Simulation summary

When Mo2Nb (space group Fmmm) is calculated with PET-MAD-S 1.6 (machine-learned potential), the cell volume per atom is 16.4 Å³ per atom.
When MnRhS4 (space group P21/c) is calculated with DFT (PBEsol), the cell volume per atom is 13.8 Å³ per atom.
When Nb2Ta2C3 (space group R3m) is calculated with DFT (PBEsol), the cell volume per atom is 12.2 Å³ per atom.
We ran PET-OMAD-S (machine-learned potential) on Nb8As7P (space group P1) and found that its cell volume per atom is 17.0 Å³ per atom.